Simulation summary

[r2SCAN] BaSbAs (#156): density of states within about 0.2 eV of the Fermi energy = 0.182 states/eV per atom, Fermi-surface average of v_F = 6.066 10⁵ m/s
[PBEsol] MnCo₈(001) surface (#139), film 5.2 angstroms in thickness: density of states within about 0.2 eV of the Fermi energy = 1.325 states/eV per atom, spin polarization ratio near the Fermi energy = -65.82 %, largest on-site spin moment = 3.611 Bohr magnetons
[vdW-DF3-opt1] Pd7Al3 (C2/m), (110) surface, 15.4 Å film: density of states within about 0.2 eV of the Fermi energy = 0.348 states/eV per atom
[r2SCAN] BaScSn(100) surface (#129), film 12.4 angstroms in thickness: density of states within about 0.2 eV of the Fermi energy = 1.273 states/eV per atom